Within SevenNet-0 (machine-learned potential), Ga2Al3As4Bi (space group R3m) is found to have an elastic constant C44 of 20.81 GPa.

BaPO2I (space group Cmcm) was studied in PBEsol, where its softest optical mode frequency at q = 0 (negative if unstable) equals -204.5 cm-1.

Within PBE, ZrTaSi2 (space group R-3m) is found to have a formation energy per atom of -0.39 eV per atom.

HfV4S5Se5 (space group P3m1) (pressurized to 4 GPa) was studied in PBE+D3(BJ), where its cell volume per atom equals 17.1 Å^3/atom.